DFT results

| compound | space group | theory | remark | piezo coefficient d15 [pC/N] | piezo coefficient d22 [pC/N] | piezo coefficient d31 [pC/N] | piezo coefficient d33 [pC/N] |
|---|---|---|---|---|---|---|---|
| CdAlSbTe | R3m | r²SCAN+rVV10 and r²SCAN | signs depend on the cell's orientation | 1.0 | -0.2 | -0.3 | 1.3 |